Computed values

formula & system & theory & remark & ΔEa,app (covered − clean), with gas-phase reference states [eV] \\
\hline
the reaction HCOOH* → COOH* + H* on Ir(211) precovered with 1.6 (EtCp) per nm² & 1.82 nm² cell & r²SCAN+rVV10//rev-vdW-DF2 & the same calculation in rev-vdW-DF2 missed its lab check on clean surfaces' barriers; the clean surface's cell may differ in width; the clean surface's value is doubtful & 0.30 \\